DFT results

the reaction CO* → C* + O* on Mo/N-terminated β-Mo2N(001); rev-vdW-DF2 (remark: not checked against measurements); reaction energy E$_{rxn}$, non-interacting separate adsorbates -1.06 eV
reaction Ru(CH3CH)Cp(CO)2* → RuCp(CO)2* + CH3CH* on Ru(10-15); rev-vdW-DF2 (remark: this method puts whole depositions too far uphill); reaction energy E$_{rxn}$, non-interacting separate adsorbates -1.36 eV
CH$_3$C(O)NC(ads) → CH$_3$CO(ads) + CN(ads) on Rh(111); rev-vdW-DF2 (remark: not checked against measurements); reaction energy E$_{rxn}$, non-interacting separate adsorbates 0.38 eV
bare (001) face of tetragonal-phase SrTiO$_3$, terminated by a SrO plane, etch step *Sr + *OH + HBr(g) → *Sr-Br + H2O(g) (HBr turning OH into H2O, with its Br going to Sr; once the site has reacted with 1 HBr), 1.21 nm² cell; HSE06-D3(BJ)//r²SCAN+rVV10 (remark: not checked against measurements); net reaction energy including product desorption, relative to the separated reactants -1.24 eV
surface step H$_2$O* + I* ⟶ HI* + OH* on θ-CuAl$_2$(001) terminated by Al; r²SCAN+rVV10//rev-vdW-DF2 (remark: not checked against measurements); reaction energy E$_{rxn}$, non-interacting separate adsorbates 0.53 eV
AlN(0001) (3 NH$_2$ + 1 NH$_3$ on every four surface Al atoms) with the surface product of N-H* + MoO$_2$Cl$_2$ → N-MoO$_2$Cl* + HCl, reaction MoO2Cl* + H2 → MoHO2* + HCl, 1.00 nm² cell; r²SCAN+rVV10 (remark: not checked against measurements; the adsorbed by-product has given its proton to another atom; the polar slab has an unscreened field; the precursor's own reaction is doubtful; the reference surface relaxed to a lower form); energy of the adsorbed products relative to the separated reactants 1.20 eV; desorption energy of the gaseous by-product 0.64 eV
clean InN(0001) with N adatoms, reaction 2 N (adatoms) → N2(g) (desorption of a group V dimer) at two adatoms in neighbouring hollows (bare N and bare N), not counting the cost of moving one adatom there from the 2×2 pattern, 1.30 nm² cell; rev-vdW-DF2//r²SCAN+rVV10 (remark: not checked against measurements); E$_{rxn}$ to fully separated products -2.87 eV; reaction energy, final state = products on the surface before desorption -3.01 eV; desorption energy of the gaseous product 0.15 eV
the reaction cyclo[CCHCHCHCH]* → cyclo[CCCHCHCH]* + H* on Ni-terminated δ-Ni2Si(100) (axes b < a < c); r²SCAN+rVV10//rev-vdW-DF2 (remark: not checked against measurements); reaction energy E$_{rxn}$, non-interacting separate adsorbates 0.19 eV
the reaction CHC* → CH* + C* on Mo(110); optB88-vdW//rev-vdW-DF2 (remark: not checked against measurements); reaction energy E$_{rxn}$, non-interacting separate adsorbates 0.02 eV
SiH$_2$I$_2$* → SiH$_2$I* + I* on Si-precovered Ni/Si-terminated NiSi(111) (2.6 Si/nm²), 1.16 nm² cell; r²SCAN+rVV10//rev-vdW-DF2 (remark: not checked against measurements); reaction energy E$_{rxn}$, non-interacting separate adsorbates -1.04 eV
reaction Ir(CH$_2$CHCH$_2$)* + O* → Ir(CH$_2$CHCH)* + OH* on the Ir(211) surface; r²SCAN+rVV10//rev-vdW-DF2 (remark: this method puts whole depositions too far uphill); reaction energy E$_{rxn}$, non-interacting separate adsorbates -0.09 eV
amorphous SiO$_2$ with 4.1 OH/nm², reaction C5H15N2OSi* + H* → C5H16N2OSi at a full inhibitor layer of tris(dimethylamino)(methyl)silane (bound by SiMe(NMe2)3 + H* → SiC5H15N2* + C2H7N; 1.4 per nm²), 1.45 nm² cell; optB88-vdW//r²SCAN+rVV10 (remark: r2SCAN+rVV10 missed its lab check on layers' densities and losses; one patch of a glass that a learned potential made; the slab has a lower form); E$_{rxn}$, separated final state 5.21 eV
TiN (100), bare, reaction [C5H7O2]* + MoOCl4 → Cl* + [C5H7O2]MoOCl3* at a full inhibitor layer of acetylacetone (enol) (bound by Hacac → C5H7O2* + ½ H2; 3.4 per nm²), 1.78 nm² cell; optB88-vdW//r²SCAN+rVV10 (remark: not checked against measurements; in the adsorbed product the ligand only bridges to the surface); energy of the adsorbed products relative to the separated reactants 0.02 eV
amorphous Al2O3 with 7.2 OH per nm², reaction [C6H5O]* + MoCl5 → Cl* + [C6H5O]MoCl4 at a full inhibitor layer of phenol (bound by phenol + OH* → C6H5O* + H2O; 3.6 per nm²), 1.11 nm² cell; r²SCAN+rVV10 (remark: not checked against measurements; one patch of a glass that a learned potential made; the slab has a lower form); energy of the separated products relative to the separated reactants 0.46 eV
CO* + OH* formation from COOH* on the (10$\bar{1}$1) plane of ε-TaN with a terminating N layer; optB88-vdW//rev-vdW-DF2 (remark: not checked against measurements); reaction energy E$_{rxn}$, non-interacting separate adsorbates -1.01 eV
monoclinic ZrO$_2$($\bar{1}$11), hydroxylated (4.5 bridging OH per nm²), reaction Ru(tmm)(CO)3 → Ru(tmm)(CO)2* + CO (Ru(tmm)(CO)3 = tricarbonyl(trimethylenemethane)ruthenium), 1.33 nm² cell; r²SCAN+rVV10 (remark: not checked against measurements); energy of the adsorbed products relative to the separated reactants 0.33 eV; energy of the separated products relative to the separated reactants 0.45 eV; desorption energy of the gaseous by-product 0.12 eV
reaction Al(dmap)I* → AlI* + dmap* on Al/Ni-terminated NiAl(110), dmap: 1-dimethylamino-2-propoxide; rev-vdW-DF2 (remark: this method puts whole depositions too far uphill); reaction energy E$_{rxn}$, non-interacting separate adsorbates 1.01 eV
dissociation of adsorbed HF into adsorbed F and H on W(110); r²SCAN+rVV10//rev-vdW-DF2 (remark: not checked against measurements); reaction energy E$_{rxn}$, non-interacting separate adsorbates -1.81 eV
dissociation of adsorbed SiHI into adsorbed SiI and an adsorbed H atom on Si-terminated IrSi(011) (axes b < a < c); rev-vdW-DF2 (remark: not checked against measurements; an adsorbate has partly split); reaction energy E$_{rxn}$, non-interacting separate adsorbates 0.13 eV
reaction CH$_3$CC* + O* → CH$_2$CC* + OH* on the Ni(111) surface; RPBE//rev-vdW-DF2 (remark: not checked against measurements); reaction energy E$_{rxn}$, non-interacting separate adsorbates 0.56 eV
otherwise H-terminated 4H-SiC(0001) with bilayer steps, reaction SiCl2(g) → SiCl2* (addition to dangling bonds; the Si atom bridges the two sites) at an atom of a step's edge and a top atom bonded to it (bare C and bare Si), 2.62 nm² cell; RPBE//r²SCAN+rVV10 (remark: not checked against measurements); reaction energy relative to the separated reactants -1.25 eV
dissociation of adsorbed NHN into adsorbed N$_2$ and H on the Hf/N-terminated HfN(100) surface; rev-vdW-DF2 (remark: not checked against measurements; the program warned about an electronic state); reaction energy E$_{rxn}$, non-interacting separate adsorbates -0.25 eV
reaction Al(iPr-amd)Cl* → AlCl* + iPr-amd* on Al/Co-terminated CoAl(110), iPr-amd: N,N'-diisopropylacetamidinate; rev-vdW-DF2 (remark: this method puts whole depositions too far uphill; the program warned about an electronic state); reaction energy E$_{rxn}$, non-interacting separate adsorbates 0.24 eV
reaction Al(C2H5)(MeCp)* → Al(C2H5)* + (MeCp)* on Al/Sc-terminated Al3Sc(111); r²SCAN+rVV10//rev-vdW-DF2 (remark: this method puts whole depositions too far uphill); reaction energy E$_{rxn}$, non-interacting separate adsorbates -0.89 eV